DFT results

HSE06 hybrid DFT run on La-Y-Au-Li compound La5YAu4Li2 (I4mm, #107) finished: N(E) within ~0.4 eV of EF = 0.749 states/eV per atom
vdW-DF2 run on SrPdSb (strontium palladium antimonide) (Cmcm, #63) (remark: doubtful) finished: N(E) within ~0.4 eV of EF = 0.765 states/eV per atom
r2SCAN meta-GGA run on Sc6As2PSe3 (C2/m), -1.2% uniaxial strain along [100] finished: N(E) within ~0.4 eV of EF = 0.401 states/eV per atom, energy difference ΔE with respect to the unstrained lattice = 1.400 meV/atom, uniaxial stress (+ tensile, − compressive) = -1.875 GPa
r2SCAN+D3(BJ)-ATM run on ZrAlB4 (zirconium aluminum boride) (Pmmm, #47), 1/1 superlattice finished: N(E) within ~0.4 eV of EF = 0.147 states/eV per atom, polarization-averaged intraband plasma energy = 5.490 eV, bulk resistivity × MFP, directional mean = 14.77 10⁻¹⁶ Ω m²
GGA-PBEsol run on Ta-Pd compound TaPd5 (P2/m, #10) finished: N(E) within ~0.4 eV of EF = 0.536 states/eV per atom
r2SCAN meta-GGA run on Ti2GaB3 (titanium gallium boride) (Imm2, #44) finished: N(E) within ~0.4 eV of EF = 0.177 states/eV per atom, Γ-point frequency of the computational cell's topmost phonon branch = 831.6 cm⁻¹
AM05 run on Sc4NbV3Si4 (scandium niobium vanadium silicide) (I-42m, #121) finished: N(E) within ~0.4 eV of EF = 0.860 states/eV per atom, near-EF spin polarization = 0.14 %, maximum spin magnetic moment on a single atom = 0.055 μB
GGA-PBEsol run on ZrTi2AgN (zirconium titanium silver nitride) (P4/mmm, #123) finished: N(E) within ~0.4 eV of EF = 0.798 states/eV per atom
SCAN run on GeSi3W2 (P4/mmm, #123) finished: N(E) within ~0.4 eV of EF = 0.129 states/eV per atom
HSE06 hybrid DFT run on Ta8AlGaGe2 (P422), +2.4% biaxial strain in the (001) plane, other dimensions held finished: N(E) within ~0.4 eV of EF = 0.449 states/eV per atom, energy difference ΔE with respect to the unstrained lattice = 28.87 meV/atom, mean in-plane normal stress in the tension-positive convention = 10.84 GPa
r2SCAN+D3(BJ) run on NbWO4 (niobium tungsten oxide) (Pm, #6) finished: N(E) within ~0.4 eV of EF = 0.399 states/eV per atom, Γ-point frequency of the computational cell's topmost phonon branch = 733.7 cm⁻¹
r2SCAN-L run on Pt6Si3Ge (C2/m) finished: N(E) within ~0.4 eV of EF = 0.344 states/eV per atom
r2SCAN meta-GGA run on ZrAuGa (P-6m2) finished: N(E) within ~0.4 eV of EF = 0.308 states/eV per atom
HSE06 hybrid DFT run on V-Ir-Al compound V2Ir3Al (P4/mmm, #123) finished: N(E) within ~0.4 eV of EF = 0.560 states/eV per atom
PBEsol+SOC run on Sc-Co-Ni-Pt compound Sc3CoNiPt (I4/mmm, #139) finished: N(E) within ~0.4 eV of EF = 0.634 states/eV per atom, maximum spin magnetic moment on a single atom = 0.556 μB, maximum absolute m_orb over all atomic sites = 0.035 μB
LDA (VWN) run on CCrN2Nb2 (Immm, #71), +3% biaxial strain parallel to (010) finished: N(E) within ~0.4 eV of EF = 0.518 states/eV per atom, maximum spin magnetic moment on a single atom = 2.114 μB
vdW-DF2 run on Hf2TiN2 (hafnium titanium nitride) (C2/m, #12) finished: N(E) within ~0.4 eV of EF = 0.534 states/eV per atom
GGA-PBEsol run on Sr3YSi4 (strontium yttrium silicide) (Cm, #8) finished: N(E) within ~0.4 eV of EF = 0.541 states/eV per atom, ΔH_mix relative to YSi (Cmcm) and SrSi (Cmcm) = 67.97 meV/atom
HSE06 hybrid DFT run on Rh3Pd2PtO6 (rhodium palladium platinum oxide) (C2/m, #12) finished: N(E) within ~0.4 eV of EF = 0.082 states/eV per atom, Γ-point frequency of the computational cell's topmost phonon branch = 722.2 cm⁻¹, ΔH_mix relative to RhPdO2 (R-3m) and RhPtO2 (R-3m) = 4.060 meV/atom
GGA-PBEsol run on ruthenium oxide (RuO2) (Pa-3, #205) finished: N(E) within ~0.4 eV of EF = 0.533 states/eV per atom
r2SCAN meta-GGA run on TaNb7AlGaGe2 (P1) finished: N(E) within ~0.4 eV of EF = 0.658 states/eV per atom, Γ-point frequency of the computational cell's topmost phonon branch = 398.4 cm⁻¹, ΔH_mix relative to Ta8AlGaGe2 (P422) and Nb8AlGaGe2 (P422) = -0.060 meV/atom
r2SCAN meta-GGA run on AgAl2Ga4HgY2 (C222, #21) finished: N(E) within ~0.4 eV of EF = 0.257 states/eV per atom, Γ-point frequency of the computational cell's topmost phonon branch = 298.1 cm⁻¹, ΔH_mix relative to YAgGa2Al (I-4m2) and YHgGa2Al (I-4m2) = -11.20 meV/atom
r2SCAN+SOC run on SrMgAuGe2 (strontium magnesium gold germanide) (I-4m2, #119) finished: N(E) within ~0.4 eV of EF = 0.225 states/eV per atom
r2SCAN+SOC run on SrMgAuSiGe (C2221) finished: N(E) within ~0.4 eV of EF = 0.229 states/eV per atom, ΔH_mix relative to SrMgAuSi2 (I-4m2) and SrMgAuGe2 (I-4m2) = -2.582 meV/atom
GGA-PBEsol run on Ta10ZrV (C2/m) finished: N(E) within ~0.4 eV of EF = 1.420 states/eV per atom, Voigt–Reuss–Hill shear modulus = 59.09 GPa, Young's modulus (Voigt–Reuss–Hill average) = 160.7 GPa, Γ-point frequency of the computational cell's topmost phonon branch = 191.6 cm⁻¹, ΔH_mix relative to Ta5V (Cmmm) and Ta5Zr (Cmmm) = 17.17 meV/atom, ν_VRH = 0.360
HSE06 hybrid DFT run on Sc-Ni-Al compound Sc2NiAl8 (P4/mmm, #123) finished: N(E) within ~0.4 eV of EF = 0.253 states/eV per atom, Voigt–Reuss–Hill shear modulus = 77.01 GPa, Young's modulus (Voigt–Reuss–Hill average) = 183.5 GPa, elastic tensor component C11 = 212.5 GPa, elastic tensor component C12 = 35.16 GPa, elastic tensor component C13 = 45.83 GPa
r2SCAN meta-GGA run on GeLa4O4Pb3 (I4mm, #107), at the lattice parameters of La4SnPb3O4 (remark: doubtful) finished: N(E) within ~0.4 eV of EF = 0.316 states/eV per atom
GGA-PBEsol run on LaPdMnGe2 (lanthanum palladium manganese germanide) (F222, #22) finished: N(E) within ~0.4 eV of EF = 0.579 states/eV per atom, near-EF spin polarization = -3.62 %, maximum spin magnetic moment on a single atom = 3.372 μB
r2SCAN meta-GGA run on Cu-Sn compound Cu5Sn (C2/m, #12) finished: N(E) within ~0.4 eV of EF = 0.277 states/eV per atom
r2SCAN meta-GGA run on GaInP4Sb2 (Amm2, #38) finished: N(E) within ~0.4 eV of EF = 0.252 states/eV per atom, Γ-point frequency of the computational cell's topmost phonon branch = 288.5 cm⁻¹
AM05 run on Ba3Mg3Pd3ZnCd2 (Cm) finished: N(E) within ~0.4 eV of EF = 0.562 states/eV per atom
optB88-vdW run on LaNb2Ir2 (Fmmm) finished: N(E) within ~0.4 eV of EF = 0.686 states/eV per atom